Computed values

pre-reaction complex of the gas-phase protolysis TaI5 + H2O2 → Ta(OOH)I4 + HI, singlet / ωB97X-D3(BJ) / distance between the H and I atoms that become bonded in the reaction: 2.55 Å / MBO of the H–I bond that forms in the reaction: 0.09